Simulation summary

Crystal, Symmetry, System, Method, Result
ZrTa3C4, Pmmm, -, HSE06, mean density of states in a window of roughly ±0.4 eV centred on EF 0.277 states/eV per atom
CsSbCl6, R-3, "neutral Cl vacancy, 32-atom cell", r2SCAN, average outward movement of the atoms coordinating the defect site 0.139 Å; largest host-atom relaxation distance 0.183 Å